Calculated properties

When Zn-substituted Si (Fd-3m, dopant site fraction 3.12%, dopant density 1.5×10²¹ cm⁻³) (periodic charge-neutral doping, pristine r2SCAN lattice constants, SOC not included) is calculated with HSE06 on r2SCAN geometries (remark: not checked against measurements; unreliable, as the coarse k-mesh may polarize the carriers falsely), the energy of the minority-spin valence band edge relative to the majority-spin edge is 0.481 eV and the spin splitting at the bottom of the conduction band (E_minority − E_majority) is 0.040 eV.